{"compound": "SiN adsorbed on the (111) facet of NiSi₂ with Si as the terminating layer", "method": "rev-vdW-DF2", "remark": "this method missed its lab check", "formation energy (against NH3(g), SiH4(g) and H2(g)) [eV]": 0.53}
{"compound": "CCHCHCCCHO adsorbed on Ir(211)", "method": "optB88-vdW//rev-vdW-DF2", "remark": "the same calculation in rev-vdW-DF2 missed its lab check", "formation energy (against CH4(g), H2O(g) and H2(g)) [eV]": 6.33}
{"compound": "oxygen vacancy near the a-Al₂O₃/a-SiO₂ interface", "system": "4.7 Å into the amorphous SiO2 from interface 1, at a site bonded to 2 Si, Fermi level at the VBM of amorphous Al2O3, against O2 molecules", "method": "HSE06 hybrid DFT", "remark": "one site in one model; not checked against measurements", "formation energy (charge +2) [eV]": 1.12, "formation energy (charge 0) [eV]": 5.47}
{"compound": "HCOO adsorbed on Mo(110) precovered with 2.3 (Cp) per nm²", "system": "1.75 nm² cell", "method": "rev-vdW-DF2", "remark": "this method missed its lab check on clean surfaces", "formation energy (against H2O(g), CH4(g) and H2(g)) [eV]": -0.26}